First-principles data

the reaction AlH3(N(CH3)3)* → AlH3* + N(CH3)3* on Al/Ir-terminated IrAl(110) precovered with 6.8 Cl per nm² (periodic surface cell of 1.02 square nanometres) was studied in harmonic transition-state theory on optB88-vdW//rev-vdW-DF2 (remark: the same calculation in rev-vdW-DF2 missed its lab check on clean surfaces' barriers; it may split as it lands; may be too fast, as any rise to the separated fragments isn't counted), where its log10 of the forward rate constant in s⁻¹ (200 °C) equals 5.6, its log10 of the forward rate constant in s⁻¹ (300 °C) equals 7.1 and its log10 of the forward rate constant in s⁻¹ (400 °C) equals 8.2.